Calculations on the reaction C5H13O3Si* + H2 → C5H14O3Si + H* at a full inhibitor layer of trimethoxy(propyl)silane (bound by Si(nPr)(OMe)3 + H* → SiC5H13O2* + CH4O; 2.0 per nm²) on amorphous WO₃, OH coverage 4.1 nm⁻² (native WOx model) (lateral cell area: 1.46 nm²) with ωB97M-V//r²SCAN+rVV10 (remark: r2SCAN+rVV10 missed its lab check on layers' densities and losses; one patch of a glass that a learned potential made; the reference surface relaxed to a lower form) yield a transition-state energy relative to the separated reactants of 2.20 eV, a reaction energy with the products still adsorbed, referenced to the separated reactants of 1.26 eV, a ΔE, separated reactants → separated products of 2.19 eV and a desorption energy E_des of the gas-phase product of 0.94 eV. Calculations on the reaction [C4H9S]* + MoCl5 → Cl* + [C4H9S]MoCl4 at a full inhibitor layer of butanethiol (bound by BuSH → C4H9S* + H*; 4.4 per nm²) on NiSi(010) without adsorbates, in the Pnma convention that takes b as the shortest axis (lateral cell area: 1.13 nm²) with optB88-vdW//r²SCAN+rVV10 (remark: not checked against measurements; from a constrained structure, not a true saddle; the products lie above the transition state; the slab has a lower form) yield a transition-state energy relative to the separated reactants of -0.21 eV. With rev-vdW-DF2//r²SCAN+rVV10, we obtain for the reaction MoF6 → MoF5* + F* at a full inhibitor layer of butanethiol (bound by BuSH → C4H9S* + ½ H2; 5.9 per nm²) on clean Mo(110) (lateral cell area: 1.54 nm²) (remark: not checked against measurements; the inhibitors move aside, over an unknown barrier; the top may be a constrained point on the way into the layer) a transition-state energy relative to the separated reactants of 0.46 eV and a transition-state destabilization by the inhibitor (positive if raised), inhibited minus uninhibited surface at their respective best sites of 3.00 eV. Calculations on the reaction Ru(EtCp)* + H2 → RuH(EtCp)* + H* (with that H on an atom that held the fragment) on product state of O-H* + Ru(EtCp)(dmpd) → O-Ru(EtCp)* + Hdmpd on a-Al₂O₃ at 7.2 OH nm⁻² (lateral cell area: 1.11 nm²) with optB88-vdW//r²SCAN+rVV10 (remark: not checked against measurements; one patch of a glass that a learned potential made; the slab has a lower form) yield a transition-state energy relative to the separated reactants of 0.70 eV and a reaction energy with the products still adsorbed, referenced to the separated reactants of 0.26 eV. Calculations on the reaction MoCl5 → MoCl4* + Cl* at a full inhibitor layer of 1,2-ethanedithiol (bound by ethanedithiol → C2H5S2* + ½ H2; 3.4 per nm²) on clean (100) surface of TiN (lateral cell area: 1.78 nm²) with r²SCAN+rVV10 (remark: not checked against measurements; other bonds change too; the inhibitors move aside, over an unknown barrier; the reference layer relaxed to a lower form; the top may be a constrained point on the way into the layer) yield a transition-state energy relative to the separated reactants of -1.57 eV and a transition-state destabilization by the inhibitor (positive if raised), inhibited minus uninhibited surface at their respective best sites of 4.06 eV. With HSE06-D3(BJ)//r²SCAN+rVV10, we obtain for the reaction Ru(Et-chd)* + H2 → RuH(Et-chd·H)* on amorphous Ta2O5 with 4.7 OH per nm², carrying the product of Ru(PhEt)(Et-chd) → RuC8H12* + C8H10* (and then C8H10 leaves to the gas) (lateral cell area: 1.27 nm²) (remark: not checked against measurements; a barrierless path may exist; a lower path may exist; one patch of a glass that a learned potential made; the precursor's own reaction is doubtful; the slab has a lower form) a transition-state energy relative to the separated reactants of 0.51 eV and a highest barrier measured from an on-path minimum of 1.07 eV. Calculations on the reaction Mo(PhEt)2 → Mo(PhEt)* + PhEt (Mo(PhEt)2 = bis(ethylbenzene)molybdenum) on 4H-SiC(0001) slab with every top-layer silicon atom terminated by one OH group (lateral cell area: 0.98 nm²) with HSE06-D3(BJ)//r²SCAN+rVV10 (remark: r2SCAN+rVV10 missed its lab check on barriers; a lower path may exist; crowded by its periodic images; on the hexagonally stacked one of this polytype's two terraces; the path was followed in a higher electronic state; the saddle covers only part of the step; the saddle may be that of another motion) yield a transition-state energy relative to the separated reactants of 1.37 eV. With r²SCAN+rVV10, we obtain for the reaction Hf(NMe2)4 → Hf(NMe2)3* + NMe2* (Hf(NMe2)4 = tetrakis(dimethylamido)hafnium) at a full inhibitor layer of butanethiol (bound by BuSH → C4H9S* + ½ H2; 6.5 per nm²) on clean (110) surface of NiAl (lateral cell area: 0.92 nm²) (remark: not checked against measurements; a surface atom is drawn up, over an unknown barrier; an inhibitor lifts off the surface, over an unknown barrier; an unconfirmed saddle; includes a rearrangement of the surface) a transition-state energy relative to the separated reactants of 1.69 eV and a transition-state destabilization by the inhibitor (positive if raised), inhibited minus uninhibited surface at their respective best sites of 3.44 eV. Calculations on the reaction Ru(acac)3 → Ru(acac)2* + acac* (Ru(acac)3 = tris(acetylacetonato)ruthenium) at a full inhibitor layer of (dimethylamino)trimethylsilane (bound by SiMe3(NMe2) → SiC5H14N* + ½ H2; 1.9 per nm²), less one molecule per cell, on bare Ru(0001) (1.57 nm² cell) with r²SCAN+rVV10 (remark: not checked against measurements) yield a transition-state energy relative to the separated reactants of -0.88 eV, an Ea from the adsorbed state of 0.49 eV, a transition-state destabilization by the inhibitor (positive if raised), inhibited minus uninhibited surface at their respective best sites of 3.12 eV and a reaction energy with the products still adsorbed, referenced to the separated reactants of -2.16 eV. Calculations on the reaction Ru(tmm)(CO)3 → Ru(tmm)(CO)2* + CO* (Ru(tmm)(CO)3 = tricarbonyl(trimethylenemethane)ruthenium) at a full inhibitor layer of butylphosphonic acid (bound by BuPO3H2 → PC4H10O3* + ½ H2; 5.4 per nm²), less one molecule per cell, on clean Co(0001) (lateral cell area: 1.47 nm²) with optB88-vdW//r²SCAN+rVV10 (remark: not checked against measurements; the inhibitors move aside, over an unknown barrier; the top may be a constrained point on the way into the layer) yield a transition-state energy relative to the separated reactants of 4.26 eV and a transition-state destabilization by the inhibitor (positive if raised), inhibited minus uninhibited surface at their respective best sites of 6.49 eV. With r²SCAN+rVV10, we obtain for the reaction C11H26NSi* + H2O → C11H27NOSi + H* at a full inhibitor layer of (dimethylamino)dimethyl(octyl)silane (bound by SiMe2(nOct)(NMe2) → SiC11H26N* + CH3*; 1.3 per nm²) on bare W(110) (1.48 nm² cell) (remark: this method missed its lab check on layers' densities and losses; crowded by its periodic images; the reference surface relaxed to a lower form) a transition-state energy relative to the separated reactants of 1.06 eV. Calculations on the reaction Ru(tmm)(CO)3 → Ru(tmm)(CO)2* + CO (Ru(tmm)(CO)3 = tricarbonyl(trimethylenemethane)ruthenium) at a full inhibitor layer of (dimethylamino)trimethylsilane (bound by SiMe3(NMe2) → SiC3H9* + C2H6N*; 0.8 per nm²) on HfO₂ (amorphous, bare surface) (lateral cell area: 1.19 nm²) with rev-vdW-DF2//r²SCAN+rVV10 (remark: not checked against measurements; one patch of a glass that a learned potential made) yield a transition-state energy relative to the separated reactants of 0.87 eV, an Ea from the adsorbed state of 1.72 eV, a transition-state destabilization by the inhibitor (positive if raised), inhibited minus uninhibited surface at their respective best sites of 0.43 eV, a reaction energy with the products still adsorbed, referenced to the separated reactants of 0.46 eV and a ΔE, separated reactants → separated products of 0.70 eV. With optB88-vdW//r²SCAN+rVV10, we obtain for the reaction [C4H10O3P]* + HfI4 → I* + [C4H10O3P]HfI3* at a full inhibitor layer of butylphosphonic acid (bound by BuPO3H2 → PC4H10O3* + ½ H2; 5.4 per nm²), less one molecule per cell, on clean Cu(111) (lateral cell area: 1.48 nm²) (remark: not checked against measurements; a lower path may exist; the reference layer relaxed to a lower form; the top may be a constrained point on the way into the layer) a transition-state energy relative to the separated reactants of 1.77 eV. Calculations on the reaction MoCl5 → MoCl4* + Cl* at a full inhibitor layer of aniline (bound by aniline → aniline*; 1.3 per nm²) on clean Ir(111) (lateral cell area: 1.59 nm²) with rev-vdW-DF2//r²SCAN+rVV10 (remark: not checked against measurements) yield a transition-state energy relative to the separated reactants of -3.40 eV, an Ea from the adsorbed state of 0.32 eV, a transition-state destabilization by the inhibitor (positive if raised), inhibited minus uninhibited surface at their respective best sites of -0.10 eV and a reaction energy with the products still adsorbed, referenced to the separated reactants of -4.48 eV. Calculations on the reaction Hf(NMe2)4 → Hf(NMe2)3* + NMe2* (Hf(NMe2)4 = tetrakis(dimethylamido)hafnium) at a full inhibitor layer of (dimethylamino)trimethylsilane (bound by SiMe3(NMe2) + H* → SiC3H9* + C2H7N; 2.8 per nm²) on hydroxylated wurtzite ZnO(0001) (5.6 bridging OH/nm²) (lateral cell area: 1.44 nm²) with rev-vdW-DF2//r²SCAN+rVV10 (remark: not checked against measurements; an unconfirmed saddle; the polar slab has an unscreened field) yield a transition-state energy relative to the separated reactants of 2.23 eV, an Ea from the adsorbed state of 2.73 eV and a transition-state destabilization by the inhibitor (positive if raised), inhibited minus uninhibited surface at their respective best sites of 4.74 eV. With rev-vdW-DF2//r²SCAN+rVV10, we obtain for the reaction [C9H21NO3Si]H* + Hf(NMe2)4 → [C9H21NO3Si]Hf(NMe2)3* + HNMe2 (Hf(NMe2)4 = tetrakis(dimethylamido)hafnium) at a full inhibitor layer of (3-aminopropyl)triethoxysilane (bound by APTES → SiC9H22NO3* + H*; 1.7 per nm²), less one molecule per cell, on a-Si₃N₄ with 4.3 NH₂/nm² and 4.3 NH/nm² (lateral cell area: 1.16 nm²) (remark: not checked against measurements; its edge-sharing tetrahedra may be unusually reactive; one patch of a glass that a learned potential made; the slab has a lower form) a transition-state energy relative to the separated reactants of 0.73 eV, an Ea from the adsorbed state of 1.46 eV, a reaction energy with the products still adsorbed, referenced to the separated reactants of 0.15 eV and a ΔE, separated reactants → separated products of -0.14 eV. Calculations on the reaction O-H* + Mo(MeCp)(CO)2(NO) → O-Mo(CO)2(NO)* + MeCpH (Mo(MeCp)(CO)2(NO) = dicarbonyl(methylcyclopentadienyl)(nitrosyl)molybdenum) at a full inhibitor layer of bis(dimethylamino)dimethylsilane (bound by SiMe2(NMe2)2 + H* → SiC4H12N* + C2H7N; 2.1 per nm²) on amorphous SiO₂ surface with an OH density of 4.1 nm⁻² (lateral cell area: 1.45 nm²) with rev-vdW-DF2//r²SCAN+rVV10 (remark: not checked against measurements; from a constrained structure, not a true saddle; one patch of a glass that a learned potential made; the slab has a lower form) yield a transition-state energy relative to the separated reactants of 1.30 eV, an Ea from the adsorbed state of 2.01 eV and a transition-state destabilization by the inhibitor (positive if raised), inhibited minus uninhibited surface at their respective best sites of 0.52 eV. With optB88-vdW//r²SCAN+rVV10, we obtain for the reaction Ru(tmm)(CO)3 → Ru(tmm)(CO)2* + CO (Ru(tmm)(CO)3 = tricarbonyl(trimethylenemethane)ruthenium) at a full inhibitor layer of pyridine (bound by pyridine → C5H4N* + H*; 2.0 per nm²) on amorphous MoO3 with 4.1 OH per nm² (a model of molybdenum's native oxide) (1.46 nm² cell) (remark: not checked against measurements; its electronic state is in doubt; one patch of a glass that a learned potential made) a transition-state energy relative to the separated reactants of 0.58 eV, a transition-state destabilization by the inhibitor (positive if raised), inhibited minus uninhibited surface at their respective best sites of 0.09 eV, a reaction energy with the products still adsorbed, referenced to the separated reactants of 0.28 eV and a ΔE, separated reactants → separated products of 0.71 eV. Calculations on the reaction Ge-H* + MoF6 → Ge-MoF5* + HF on H-terminated Ge(100)-(2×1), one H per surface dimer atom (lateral cell area: 1.28 nm²) with r²SCAN+rVV10 (remark: this method missed its lab check on barriers; the path was followed in a higher electronic state) yield a transition-state energy relative to the separated reactants of 0.77 eV. With rev-vdW-DF2//r²SCAN+rVV10, we obtain for the reaction Ru(tmm)(CO)3 → Ru(tmm)(CO)2* + CO (Ru(tmm)(CO)3 = tricarbonyl(trimethylenemethane)ruthenium) at a full inhibitor layer of butanethiol (bound by BuSH + NH2* → C4H9S* + NH3; 3.4 per nm²), less one molecule per cell, on Si(100)-(2×1), with one NH2 and one H on each dimer, and every NH2 on the same side of the row (1.18 nm² cell) (remark: not checked against measurements; an unconfirmed saddle) a transition-state energy relative to the separated reactants of 1.32 eV, an Ea from the adsorbed state of 1.87 eV and a transition-state destabilization by the inhibitor (positive if raised), inhibited minus uninhibited surface at their respective best sites of 0.11 eV. With r²SCAN+rVV10, we obtain for the reaction O-H* + Ru(chd)(CO)3 → O-Ru(CO)3(chd·H)* (Ru(chd)(CO)3 = tricarbonyl(1,3-cyclohexadiene)ruthenium) on native-oxide model for ruthenium consisting of a disordered RuO₂ layer on Ru(0001) with 3.8 OH per square nanometre (lateral cell area: 1.57 nm²) (remark: this method missed its lab check on barriers; one patch of a glass that a learned potential made; other bonds change too) a transition-state energy relative to the separated reactants of 0.15 eV and a highest barrier measured from an on-path minimum of 1.87 eV. Calculations on the reaction [C2H5O]* + Ru(tmm)(CO)3 → [C2H5O]Ru(tmm)(CO)2* + CO (Ru(tmm)(CO)3 = tricarbonyl(trimethylenemethane)ruthenium) at a full inhibitor layer of ethanol (bound by EtOH + OH* → C2H5O* + H2O; 4.5 per nm²) on hydroxylated monoclinic ZrO2(-111), with 4.5 bridging OH per nm² (1.33 nm² cell) with optB88-vdW//r²SCAN+rVV10 (remark: not checked against measurements; an unconfirmed saddle) yield a transition-state energy relative to the separated reactants of 1.56 eV and an Ea from the adsorbed state of 2.22 eV. With r²SCAN+rVV10, we obtain for the reaction MoF6 → MoF5* + F* on hydroxylated hexagonal La₂O₃(0001) (10.0 OH/nm²) (lateral cell area: 1.20 nm²) (remark: this method missed its lab check on barriers; other bonds change too; the slab has a lower form; the surface has many forms, and lower ones may exist) a transition-state energy relative to the separated reactants of -2.76 eV. With rev-vdW-DF2//r²SCAN+rVV10, we obtain for the reaction [C4H9S]* + HfCl4 → Cl* + [C4H9S]HfCl3 at a full inhibitor layer of butanethiol (bound by BuSH → C4H9S* + H*; 3.6 per nm²), less one molecule per cell, on pristine Si–Co–Si trilayer-terminated CoSi₂(111) (lateral cell area: 1.10 nm²) (remark: not checked against measurements) a transition-state energy relative to the separated reactants of -0.14 eV, an Ea from the adsorbed state of 0.43 eV, a reaction energy with the products still adsorbed, referenced to the separated reactants of -0.21 eV and a ΔE, separated reactants → separated products of 1.12 eV. With rev-vdW-DF2//r²SCAN+rVV10, we obtain for the reaction [C6H6N]* + Ru(tmm)(CO)3 → [C6H6N]Ru(tmm)(CO)2* + CO (Ru(tmm)(CO)3 = tricarbonyl(trimethylenemethane)ruthenium) at a full inhibitor layer of aniline (bound by aniline → C6H6N* + ½ H2; 3.4 per nm²), less one molecule per cell, on clean tungsten-terminated WC(0001) (lateral cell area: 0.88 nm²) (remark: not checked against measurements; from a constrained structure, not a true saddle; the layer has a lower form) a transition-state energy relative to the separated reactants of 0.82 eV and an Ea from the adsorbed state of 2.42 eV.